| compound | space group | case | functional | calculated highest occupied to lowest unoccupied eigenvalue gap [eV] |
|---|---|---|---|---|
| laitakarite (Bi4Se3) | R-3m | Ge_Bi (6-fold site), 1 in 16 | HSE06+D3(BJ) | 0.000 |